Computed values

monoclinic ordered Ti₂Ga₀.₅Al₀.₅ (C2/m, monoclinic) / DFT-r2SCAN / Im ε_inter at ħω = 0.5 eV: 51 / Im ε_inter at ħω = 0.75 eV: 40 / Im ε_inter at ħω = 1 eV: 40 / Im ε_inter at ħω = 1.25 eV: 35 / Im ε_inter at ħω = 1.5 eV: 28 / Im ε_inter at ħω = 2 eV: 23
tetragonal KPTc (P4/nmm, tetragonal) / r2SCAN+rVV10 / Im ε_inter at ħω = 0.5 eV: 21 / Im ε_inter at ħω = 0.75 eV: 18 / Im ε_inter at ħω = 1 eV: 17 / Im ε_inter at ħω = 1.25 eV: 11 / Im ε_inter at ħω = 1.5 eV: 6.7 / Im ε_inter at ħω = 2 eV: 4.3
rhombohedral La₈S₃Se₄Si (R-3m, rhombohedral) / r2SCAN+rVV10 / Im ε_inter at ħω = 0.5 eV: 46 / Im ε_inter at ħω = 0.75 eV: 15 / Im ε_inter at ħω = 1 eV: 5.9 / Im ε_inter at ħω = 1.25 eV: 3.2 / Im ε_inter at ħω = 1.5 eV: 2.6 / Im ε_inter at ħω = 2 eV: 3.7
orthorhombic Ag₄Ba₃In₄ (Immm, orthorhombic) / DFT-r2SCAN / Im ε_inter at ħω = 3 eV: 4.7 / Im ε_inter at ħω = 5 eV: 4.4
tetragonal CoGa₃ (P4₂/mnm, tetragonal) / DFT-r2SCAN / Im ε_inter at ħω = 0.5 eV: 67 / Im ε_inter at ħω = 0.75 eV: 29 / Im ε_inter at ħω = 1 eV: 18 / Im ε_inter at ħω = 1.25 eV: 11 / Im ε_inter at ħω = 1.5 eV: 13 / Im ε_inter at ħω = 2 eV: 16
CuSc2SeS3 (R-3m) / DFT-r2SCAN / Im ε_inter at ħω = 3 eV: 9.0 / Im ε_inter at ħω = 5 eV: 6.2
SrZn2 (Imma) / DFT-r2SCAN / Im ε_inter at ħω = 0.5 eV: 80 / Im ε_inter at ħω = 0.75 eV: 55 / Im ε_inter at ħω = 1 eV: 31 / Im ε_inter at ħω = 1.25 eV: 21 / Im ε_inter at ħω = 1.5 eV: 17 / Im ε_inter at ħω = 2 eV: 22
Pd2Zn3 (R-3m) / DFT-r2SCAN / Im ε_inter at ħω = 3 eV: 7.0 / Im ε_inter at ħω = 5 eV: 7.3
tetragonal AgPt₃Si₄Y₂ (P-4m2, tetragonal) / DFT-r2SCAN / Im ε_inter at ħω = 3 eV: 11 / Im ε_inter at ħω = 5 eV: 8.3
tetragonal LaRuY (I4mm, tetragonal) / r2SCAN+rVV10 / Im ε_inter at ħω = 3 eV: 15 / Im ε_inter at ħω = 5 eV: 6.4
tetragonal Fe₂Ge₂Ho (I4/mmm, tetragonal) / DFT-r2SCAN / Im ε_inter at ħω = 0.5 eV: 28 / Im ε_inter at ħω = 0.75 eV: 27 / Im ε_inter at ħω = 1 eV: 28 / Im ε_inter at ħω = 1.25 eV: 25 / Im ε_inter at ħω = 1.5 eV: 24 / Im ε_inter at ħω = 2 eV: 15
monoclinic CuFr₂O₂Rb₂ (C2/m, monoclinic) / r2SCAN+rVV10 / Im ε_inter at ħω = 3 eV: 1.5 / Im ε_inter at ħω = 5 eV: 1.4
orthorhombic Al₃Cu₂NiY₂Zr (Amm2, orthorhombic) / DFT-r2SCAN / Im ε_inter at ħω = 0.5 eV: 60 / Im ε_inter at ħω = 0.75 eV: 35 / Im ε_inter at ħω = 1 eV: 27 / Im ε_inter at ħω = 1.25 eV: 24 / Im ε_inter at ħω = 1.5 eV: 22 / Im ε_inter at ħω = 2 eV: 19
monoclinic Nb₂V₃W₂ (C2/m, monoclinic) / DFT-r2SCAN / Im ε_inter at ħω = 3 eV: 18 / Im ε_inter at ħω = 5 eV: 17
hexagonal Al₂Cu₃Zr (P6/mmm, hexagonal) / DFT-r2SCAN / Im ε_inter at ħω = 0.5 eV: 69 / Im ε_inter at ħω = 0.75 eV: 47 / Im ε_inter at ħω = 1 eV: 35 / Im ε_inter at ħω = 1.25 eV: 25 / Im ε_inter at ħω = 1.5 eV: 18 / Im ε_inter at ħω = 2 eV: 13
cubic GeMn₂Rh (F-43m, cubic) / DFT-r2SCAN / Im ε_inter at ħω = 3 eV: 16 / Im ε_inter at ħω = 5 eV: 7.8